r2SCAN predicts that W₃Al [Pm3̄n] has a magnetic moment per atom of 0.00 μB per atom.
Boltzmann transport at a constant relaxation time (r2SCAN's bands fitted to HSE06's, with spin-orbit coupling) gives SrO₂ [C2/c] a peak thermoelectric power factor (PF) for electrons at 600 K with a constant relaxation time of 10 fs of 91.6 μW/(cm K²), a (S²σ)_max for electron doping along the highest-PF axis (CRTA, τ = 10 fs, T = 600 K) of 214.0 μW/(cm K²), a peak thermoelectric power factor (PF) for holes at 600 K with a constant relaxation time of 10 fs of 39.2 μW/(cm K²), a p-type PF_max (best axis, 600 K, τ = 10 fs) of 79.0 μW/(cm K²), a conductivity effective mass m*_c at 600 K for an electron concentration of 10²¹ cm⁻³ of 1.17 mₑ and a Seebeck coefficient at 600 K and an electron concentration of 10²¹ cm⁻³ in the constant relaxation time approximation of -195 μV/K.
r2SCAN+DMFT at 600 K, paramagnetic, with an assumed rate for phonons gives LiBa₄CrRe₂O₁₂ [R3̄m] (double counting: following, bands: r2scan, kelvin: 600) (remark: with mostly assumed scattering) a DMFT-calculated dc resistivity in the PM phase at 600 K of 316 μΩ-cm and a paramagnetic-state thermoelectric power at 600 K from dynamical mean-field theory of -27 μV/K.
r2SCAN gives MgIrB [P6₂22] a photon-energy span of the hyperbolic band of 0.00 eV, a chroma C* of 1, a color coordinate L* of 74, an a* (CIE 1976 L*a*b*) of 1, a color coordinate b* of 0.0 and a minimum plasma energy over polarizations of 2.06 eV.
r2SCAN gives K₂US₄ [I4/mmm] a density of 3.50 g/cc, a decomposition energy (negative if stable) of 49 meV/atom and an energy of cohesion of 4.19 eV/atom.
r2SCAN gives the (130) face of Mg₂InGa₄ [Imm2] a workfunction of 3.89 eV.
r2SCANh predicts that Hf₃ON₃ [I4̄3m] has a magnetic moment per atom of 0.00 μB per atom.
r2SCAN+rVV10 predicts that the (112̄2) face of KZnAs [P6̄m2] has a surface formation energy of 0.57 J/m^2.
r2SCAN predicts that Na2SrN6 [Immm] (remark: the magnetic order is undecided) has a maximum local magnetic moment of 0.12 μB, a volume magnetization μ_0M of 0.07 T and an absolute value of the spin polarization at E_F of 11 %.
r2SCAN predicts that BaIr₂B₂ [I4/mmm] has a photon-energy span of the hyperbolic band of 0.00 eV, a chroma C* of 4, a color coordinate L* of 66, an a* (CIE 1976 L*a*b*) of -4, a color coordinate b* of 0.0 and a minimum plasma energy over polarizations of 2.60 eV.
r2SCAN+rVV10 gives the (110) surface of ZnIn4ON4 [Cmc21] a surface formation energy of 1.48 J/m^2.
HSEsol, of the electrons alone, at long wavelengths predicts that BaHfP₂ [I4̄2d] has a n_max − n_min of 0.355 and a refractive index of 2.915.
r2SCAN predicts that the (112̄2) face of RuS [P6₃/mmc] (remark: perhaps lowered by a distortion) has a surface formation energy of 0.53 J/m^2.
r2SCAN gives Na₄BeN₂ [R3̄m] an average volume per atom of 14.5 Å³/atom.
r2SCAN+rVV10 predicts that the (011̄5) face of Ag₂Sn₂Te₃ [R3̄m] has an ionisation energy of 4.69 eV.
r2SCAN+U, at 300 K with vibrations gives MgRh₂TiO₆ [R3] a finite-temperature volume V at 300 K (r²SCAN+U, vibrations included) of 10.47 Å³/atom.